{"formula": "Zr3SiO", "sg": "Cmcm", "case": "(100) surface, 3.5 Å film", "xc": "r2SCAN+SOC", "electronic density of states near the Fermi level (within about 0.2 eV) [states/eV per atom]": 0.494}
{"formula": "Ti2CuAl3", "sg": "P63/mmc", "case": "(10-10) surface, 4.4 Å film", "xc": "HSE06", "electronic density of states near the Fermi level (within about 0.2 eV) [states/eV per atom]": 0.499, "spin polarization P close to the Fermi level [%]": -9.29, "maximum atom-resolved spin moment [μB]": 0.982}
{"formula": "Ti₄BiN₂S", "sg": "P6̄m2, No. 187", "xc": "BEEF-vdW", "electronic density of states near the Fermi level (within about 0.2 eV) [states/eV per atom]": 0.533}
{"formula": "Mo3Co2NiSi3", "sg": "P3m1", "case": "(11-20) surface, 5.7 Å film", "xc": "PBEsol", "electronic density of states near the Fermi level (within about 0.2 eV) [states/eV per atom]": 0.844}
{"formula": "Ti4Pd4Zn", "sg": "I4/mmm", "case": "(001) surface, 3.8 Å film", "xc": "HSE06", "electronic density of states near the Fermi level (within about 0.2 eV) [states/eV per atom]": 0.713}
{"formula": "Fe2NiAs", "sg": "I4/mmm", "case": "(100) surface, 7.0 Å film", "xc": "HSE06", "remark": "doubtful: the cells may be in different spin or electronic states, so their differences needn't come from the stated change", "electronic density of states near the Fermi level (within about 0.2 eV) [states/eV per atom]": 0.168, "spin polarization P close to the Fermi level [%]": -3.90}
{"formula": "AuCu5", "sg": "P-62m", "xc": "WC", "electronic density of states near the Fermi level (within about 0.2 eV) [states/eV per atom]": 0.316}
{"formula": "CoNi₅", "sg": "P4/mmm, No. 123", "xc": "MS-B86bl", "electronic density of states near the Fermi level (within about 0.2 eV) [states/eV per atom]": 1.045, "spin polarization P close to the Fermi level [%]": -70.59, "maximum atom-resolved spin moment [μB]": 1.847}
{"formula": "NbW₂", "sg": "Cmmm, No. 65", "xc": "HSE06", "electronic density of states near the Fermi level (within about 0.2 eV) [states/eV per atom]": 0.365}
{"formula": "Cr2AlC", "sg": "R3m", "case": "(11-20) surface, 8.4 Å film", "xc": "PBEsol", "electronic density of states near the Fermi level (within about 0.2 eV) [states/eV per atom]": 0.756, "spin polarization P close to the Fermi level [%]": 23.13, "maximum atom-resolved spin moment [μB]": 1.891}
{"formula": "Mg2RuGa", "sg": "P63/mmc", "case": "(10-10) surface, 3.7 Å film", "xc": "optB88-vdW", "electronic density of states near the Fermi level (within about 0.2 eV) [states/eV per atom]": 0.411}
{"formula": "WC-type RuB", "case": "(112̄0) surface, 7.1-Å-thick slab", "xc": "WC", "electronic density of states near the Fermi level (within about 0.2 eV) [states/eV per atom]": 0.564}
{"formula": "Pd₅Sn", "sg": "C2/m, No. 12", "case": "(100) surface, 12.4-Å-thick slab", "xc": "r2SCAN", "electronic density of states near the Fermi level (within about 0.2 eV) [states/eV per atom]": 0.744}
{"formula": "Ag₇Cu₂", "sg": "P3̄m1, No. 164", "case": "(101̄0) surface, 9.8-Å-thick slab", "xc": "HISS", "electronic density of states near the Fermi level (within about 0.2 eV) [states/eV per atom]": 0.236}
{"formula": "TaMo3C2N2", "sg": "P-6m2", "case": "(11-20) surface, 7.2 Å film", "xc": "r2SCAN+SOC", "electronic density of states near the Fermi level (within about 0.2 eV) [states/eV per atom]": 0.457}
{"formula": "MgHfZrAg", "sg": "P4mm, No. 99", "case": "(110) surface, 8.9-Å-thick slab", "xc": "LDA", "electronic density of states near the Fermi level (within about 0.2 eV) [states/eV per atom]": 0.932}
{"formula": "Hf2TiN", "sg": "Immm", "case": "(010) surface, 4.1 Å film", "xc": "vdW-DF2", "electronic density of states near the Fermi level (within about 0.2 eV) [states/eV per atom]": 0.570}
{"formula": "ordered Ca₃Ga₀.₅Al₀.₅", "sg": "I4/mmm, No. 139", "xc": "HISS", "electronic density of states near the Fermi level (within about 0.2 eV) [states/eV per atom]": 0.545}
{"formula": "Nb₅Pd₄Au", "sg": "P4/mmm, No. 123", "case": "(110) surface, 5.9-Å-thick slab", "xc": "HSE06", "electronic density of states near the Fermi level (within about 0.2 eV) [states/eV per atom]": 0.619}
{"formula": "PtPd₈", "sg": "I4/mmm, No. 139", "case": "(001) surface, 3.9-Å-thick slab", "xc": "HSE06", "electronic density of states near the Fermi level (within about 0.2 eV) [states/eV per atom]": 1.044}
{"formula": "NiCuTe", "case": "thin film exposing the (001) face, around 12 Å in thickness, indices relative to the ordered structure's axes, outermost Cu exchanged for Ag", "xc": "MS-PBEl", "electronic density of states near the Fermi level (within about 0.2 eV) [states/eV per atom]": 0.632}
{"formula": "NiAgCu₂", "sg": "I4/mmm, No. 139", "case": "(100) surface, 9.3-Å-thick slab", "xc": "LDA", "electronic density of states near the Fermi level (within about 0.2 eV) [states/eV per atom]": 0.557}
{"formula": "HfAsP", "sg": "P4/nmm, No. 129", "case": "(100) surface, 7.2-Å-thick slab", "xc": "HSE06", "remark": "doubtful", "electronic density of states near the Fermi level (within about 0.2 eV) [states/eV per atom]": 0.371}
{"formula": "YNbSi", "sg": "P4/nmm, No. 129", "xc": "OFR2", "electronic density of states near the Fermi level (within about 0.2 eV) [states/eV per atom]": 1.038}
{"formula": "HfNbTi₂O₈", "sg": "Cmmm, No. 65", "case": "(010) surface, 10.0-Å-thick slab", "xc": "r2SCAN", "electronic density of states near the Fermi level (within about 0.2 eV) [states/eV per atom]": 0.294, "spin polarization P close to the Fermi level [%]": 93.91}
{"formula": "PtCu₃Zn", "sg": "C2/m, No. 12", "case": "(100) surface, 8.2-Å-thick slab", "xc": "rMS-RPBEl", "electronic density of states near the Fermi level (within about 0.2 eV) [states/eV per atom]": 0.358}
{"formula": "TaWGe₂Si₂", "sg": "P4/mmm, No. 123", "case": "(110) surface, 11.6-Å-thick slab", "xc": "HSE12s+SOC", "remark": "doubtful", "electronic density of states near the Fermi level (within about 0.2 eV) [states/eV per atom]": 0.465}
{"formula": "YNi₂Zn₄", "sg": "P4₂/mnm, No. 136", "case": "(001) surface, 10.1-Å-thick slab", "xc": "LDA", "electronic density of states near the Fermi level (within about 0.2 eV) [states/eV per atom]": 0.572}
{"formula": "Nb2Ni7", "sg": "C2/m", "xc": "r2SCAN", "electronic density of states near the Fermi level (within about 0.2 eV) [states/eV per atom]": 0.731}
{"formula": "CoNi₃Cu₂", "case": "thin film exposing the (0001) face, approx. thickness 12 Å, Pd instead of the outermost Ni", "xc": "r2SCAN", "electronic density of states near the Fermi level (within about 0.2 eV) [states/eV per atom]": 0.689, "spin polarization P close to the Fermi level [%]": -64.77, "maximum atom-resolved spin moment [μB]": 2.056}
{"formula": "BaNiRuGe₂", "sg": "I4̄m2, No. 119", "xc": "BEEF-vdW", "electronic density of states near the Fermi level (within about 0.2 eV) [states/eV per atom]": 0.335}
{"formula": "La₃Pd₂CuAl₃", "sg": "P6̄2m, No. 189", "xc": "r2SCAN", "electronic density of states near the Fermi level (within about 0.2 eV) [states/eV per atom]": 0.539}